Crystal	System	Method	Remark	Result
(-111)-oriented monoclinic HfO2 after surface hydroxylation (2.3 × 10¹⁴ terminal and 2.3 × 10¹⁴ bridging OH groups/cm²)	Hf atom (in C9H24HfN3O3; bonded to 3 N, and to 2 O of the surface) of the adsorbed product of the step O-Hf(NEtMe)3* + O3 → O-Hf(NEtMe)2(NMeCHMe-OOOH)* (earlier: Hf(NEtMe)4 binds at O-H and loses NEtMe as HNEtMe), 0.76 nm⁻² coverage	HSE06 ΔSCF on r2SCAN+rVV10 geometries	its lab check passed, but had no case like this; its calibration, in a metal, may not carry over; the product may have lower forms; less sure for a transition metal in a compound	hafnium 4f7/2 ionisation energy referred to the adsorbate-free surface's vacuum level after calibration against a single measured line 20.82 eV
the gas-phase dissociative electron attachment e⁻ + Zr(SH)2 → Zr(SH) + SH⁻	-	CCSD(T)//ωB97X-D3(BJ)	not checked against measurements; a ground state's spin is unsure	thermochemical threshold at 0 K 1.95 eV
an O vacancy near the interface of amorphous SiO2 on amorphous InGaZnO4 (model 2)	5.4 Å into the amorphous SiO2 from interface 1, total charge 0, reaction: Si-Si + NH3 → Si-NH2 + H-Si	r2SCAN+rVV10	one path at one site in one model; not checked against measurements	EIS relative to neutral site + NH3(g) -0.75 eV; ETS relative to neutral site + NH3(g) 1.76 eV; final-state energy relative to the isolated neutral site and gas-phase NH3 -0.20 eV
aqueous cleavage of the B-N bond of B(OH)2-NHB(NH2)2 (a cluster model of boron nitride) by H3PO4	3 additional explicit water molecules, 1 M etchant, associative mechanism	PBE0-D3(BJ)/SMD//B3LYP-D4	this method missed its lab check	reactant-complex free energy at 25 °C, referenced to the free reactants -3.1 kJ mol⁻¹; relative Gibbs energy of TS1 (B-O formation, 25 °C, separated reactants taken as zero) 36.8 kJ mol⁻¹; G(first intermediate, adduct) − G(separated reactants) at 25 °C 17.9 kJ mol⁻¹; Gibbs free energy of the second transition state (H transfer) relative to the separated reactants at 25 °C 20.8 kJ mol⁻¹; relative Gibbs energy of the adduct INT2 (25 °C, separated reactants as zero) -4.4 kJ mol⁻¹; relative Gibbs energy of TS3 (B-N scission, 25 °C, separated reactants = 0) 17.2 kJ mol⁻¹